compound; space group; theory; magnetic moment [μB per atom]
Ti₃CuLa₂O₁₀; I4̄m2; r²SCAN; 0.00
BiCrSe2; P21/m; r2SCAN+rVV10; 0.00
NpYBa₂O₆; C2/m; r2SCAN+U; 0.00
TiCo4Zn3; I4/mmm; r²SCAN; 0.00
Ru₂EuBa₃O₉; P6₃/mmc; r²SCAN; 0.17
MoTaFeO₆; P4₂nm; r2SCAN+U; 0.00
NiCuLa₂O₆; R3̄; r2SCAN+U; 0.10
Ag₃CaCl₆; P1̄; r2SCAN+rVV10; 0.00
Co₅Nb; Cmmm; r²SCAN; 1.08
Ni₇As; Fm3̄m; r²SCAN; 0.49
AlInPd₁₄; P4/mmm; r²SCAN; 0.00
Fe₃₈O₃₉; P1̄; r2SCAN+U; 0.00
Ti6TaIn; R-3m; r²SCAN; 0.70
SnNi₆S₂; I4mm; r²SCAN; 0.03
Zr₂MnK₂Se₆; C2/m; r2SCAN+rVV10; 0.00
AgMnAs2O7; C2; r2SCAN+U; 0.00